Calculated properties

## ferroelectric orthorhombic hafnia, substitutional Zr on the Hf site adjacent to substitutional Ti on the Hf site, charge +1, spin 1/2, about C1 symmetry, nucleus: O with 3 Hf at 2.05 to 2.15 Å, 2.71 Å from the atom with the most spin
r2SCAN on HSE06 geometries results
remark: a lower, rearranged state exists; the electron may be partly the host's own
¹⁷O quadrupole coupling constant: 0.85 MHz
atomic spin population (Voronoi partitioning): 0.051 electrons

## α-aluminum oxide (space group R-3c, No. 167), substitutional Zn on the Al site adjacent to substitutional N on the O site, charge 0, spin 1, about C1 symmetry, nucleus: O with 4 Al at 1.85 to 2.03 Å, 2.7 Å from the atom with the most spin
r2SCAN on HSE06 geometries results
¹⁷O quadrupole coupling constant: 2.09 MHz
atomic spin population (Voronoi partitioning): 0.044 electrons

## zircon-type hafnium silicate, substitutional Sb on the Hf site, charge 0, spin 1/2, about D2d symmetry, nucleus: O with 1 Si at 1.63 Å, 1 Sb at 2.15 Å and 1 Hf at 2.23 Å, 2.15 Å from the atom with the most spin, mean of 4 alike
r2SCAN on HSE06 geometries results
remark: this charge is never the stable one; the sign means little, as η is near 1
¹⁷O quadrupole coupling constant: 3.89 MHz

## cubic magnesium oxide (space group Fm-3m, No. 225), substitutional Li on the Mg site adjacent to substitutional Ga on the Mg site, charge -1, spin 1/2, about C2v symmetry, nucleus: O with 1 Ga at 2.03 Å, 4 Mg at 2.07 to 2.10 Å and 1 Li at 2.21 Å, 2.03 Å from the atom with the most spin, mean of 2 alike
r2SCAN on HSE06 geometries results
remark: this charge is never the stable one
¹⁷O quadrupole coupling constant: -2.22 MHz
atomic spin population (Voronoi partitioning): 0.065 electrons

## wurtzite ZnO (space group P63mc), Ag on Zn's site next to a vacancy of O, charge 0, spin 1/2, about Cs symmetry, nucleus: O with 4 Zn at 1.94 to 2.00 Å, 4.35 Å from the atom with the most spin, mean of 2 alike
r2SCAN on HSE06 geometries results
remark: this charge is never the stable one
¹⁷O quadrupole coupling constant: -0.79 MHz
atomic spin population (Voronoi partitioning): 0.025 electrons

## HfZrO4 (space group Pc), La on Zr's site next to a vacancy of O, polar orthorhombic phase, Hf and Zr in alternate (001) planes, charge 0, spin 1/2, on the O site with 1 Hf and 2 Zr at a mean 2.11 Å, about C1 symmetry, nucleus: O with 2 Zr at 2.13 to 2.27 Å and 2 Hf at 2.14 to 2.17 Å, 2.17 Å from the atom with the most spin
r2SCAN on HSE06 geometries results
¹⁷O quadrupole coupling constant: -1.52 MHz
atomic spin population (Voronoi partitioning): 0.009 electrons

## monoclinic gallium(III) oxide, substitutional Fe on the Ga site adjacent to substitutional Ca on the Ga site, charge -1, spin 5/2, on the Ga site with 6 O at a mean 2.00 Å and the Ga site with 6 O at a mean 2.00 Å, about C1 symmetry, nucleus: O with 2 Ga at 1.83 to 1.97 Å, 1 Fe at 2.07 Å and 1 Ca at 2.31 Å, 2.07 Å from the atom with the most spin
r2SCAN on HSE06 geometries results
¹⁷O quadrupole coupling constant: 4.11 MHz
atomic spin population (Voronoi partitioning): 0.098 electrons

## cubic yttria (space group Ia-3, No. 206), vacant Y site adjacent to a vacant O site, charge 0, spin 1/2, on the Y site with 6 O at a mean 2.28 Å, about C1 symmetry, nucleus: O with 3 Y at 2.12 to 2.22 Å, 3.28 Å from the atom with the most spin
DD-PBE0 on HSE06 geometries results
remark: this charge is never the stable one; the sign means little, as η is near 1
¹⁷O quadrupole coupling constant: -1.39 MHz